DFT results

Ru2PtGa3 (P4/mmm), Co substituting for Ru, 1 in 8; rev-vdW-DF2; electronic DOS in a window of about ±0.4 eV centered on the Fermi energy 0.429 states/eV per atom
Y3MnAl3Ge2 (P-62m); HSE (remark: not the ground state); electronic DOS in a window of about ±0.2 eV centered on the Fermi energy 0.349 states/eV per atom; near-EF spin polarization 9.35 %; maximum spin magnetic moment on a single atom 3.747 μB
HfAu5 (Cmmm, No. 65); r2SCAN+D3(BJ); formation enthalpy -0.27 eV atom⁻¹
RhCo3Pt (R3m, No. 160), (11-20) slab, film thickness 3.9 Å; r²SCAN; WF 4.67 eV
AlTe (aluminum monotelluride), nanosheet; HSE06@PBE; electron affinity 2.86 eV
La8SiGeP4Se2 (P-1, No. 2); PET-MAD-S 1.6 (machine-learned potential); volume 28.5 Å³ per atom
AlB2-type niobium diboride (P6/mmm, No. 191), point defect Re_Nb, 1 of 8 replaced; GGA-PBEsol; electronic DOS in a window of about ±0.4 eV centered on the Fermi energy 0.342 states/eV per atom
Rb2CdZn2S4 (C2/m, No. 12), (010) slab, film thickness 5.8 Å; r2SCAN+D4; electron affinity 2.92 eV
Ag4In5, (100)-oriented film, around 10 angstroms thick, outermost indium swapped out for tin; HSE; WF 4.11 eV
Y3Te2S2 (P-1, No. 2), point defect V_Y^× (next to 4 S and 2 Te), 35-atom simulation cell; r²SCAN; electronic DOS in a window of about ±0.4 eV centered on the Fermi energy 0.175 states/eV per atom
Sc3InGa2N6 (Pm, No. 6), point defect C_N (next to 3 Ga and 3 Sc), 1 of 12 replaced; r²SCAN; unit cell dimension a 4.534 angstrom; b-axis lattice constant 4.477 angstrom; cell parameter along the c axis 6.976 angstrom; mean distance between the dopant and its 6 nearest neighbours 2.239 angstrom; ΔV/V (per-atom volumes) 1.237 %
V2Ru3Ge2 (R3m, No. 160), (11-20) slab, film thickness 10.4 Å; r2SCAN+SOC; electronic DOS in a window of about ±0.2 eV centered on the Fermi energy 0.481 states/eV per atom
MgCd2SSe2 (Immm, No. 71); PET-OMat-S (machine-learned potential); B0 63 GPa
RaHN (I4mm, No. 107); GGA-PBEsol; calculated max. energy gap near EF 0.689 eV; calculated gap between the highest occupied and lowest unoccupied levels 0.689 eV
Ag2PdF4, (010)-oriented film, film thickness ~9 Å, plane indexed on the ordered lattice, Cl replacing the outermost F atoms; GGA-PBEsol; calculated direct band gap 1.214 eV
PdSnS4 (P-1, No. 2); DD-r2SCANH; calculated electronic band gap 0.99 eV
Pd6Al5 (Immm, No. 71), (001) slab, film thickness 19.3 Å; GGA-PBEsol; WF 4.79 eV
BiIn3Sb2Te9 (Cm, No. 8); r2SCAN+D3(BJ); formation enthalpy -0.28 eV atom⁻¹
Sc2Te, (100)-oriented film, around 8 angstroms thick, outermost scandium swapped out for indium; GGA-PBEsol; WF 4.07 eV
ZrTiCoPd (P4mm, No. 99); EAM (force field) (remark: doubtful: it relaxed to a cell whose proportions differ from the given one's by over 8%); elastic tensor component C44 77.83 GPa; Poisson's ratio νH in the Hill approximation 0.385; longitudinal wave speed cL in a polycrystal 5.037 km s⁻¹; isotropic aggregate VS 2.178 km s⁻¹; ΘD (elastic) 286.8 K
WPt6Ni (P4/mmm, No. 123), point defect V_W^×, 32-atom simulation cell; r2SCAN+rVV10; electronic DOS in a window of about ±0.4 eV centered on the Fermi energy 0.872 states/eV per atom; near-EF spin polarization -22.70 %; net spin magnetic moment per cell 6.853 μB; maximum spin magnetic moment on a single atom 1.152 μB
WCoNi2 (I4/mmm, No. 139); GGA-PBEsol; formation enthalpy -0.10 eV atom⁻¹
Ru3CuAl6 (Amm2), neutral Al-on-Ru antisite (next to 9 Al, 4 Cu and 1 Ru), 30-atom cell, from the pure elements; HSE (remark: doubtful: it includes the strain energy of another functional's geometry); energy of formation 1.82 eV
HfAuCuZn (F-43m, No. 216), (110) slab, film thickness 4.5 Å; r²SCAN; mean NN distance 2.660 angstrom; extent of the slab's atomic coordinates along the surface normal 3.005 angstrom; separation of the closest pair of atoms 2.590 angstrom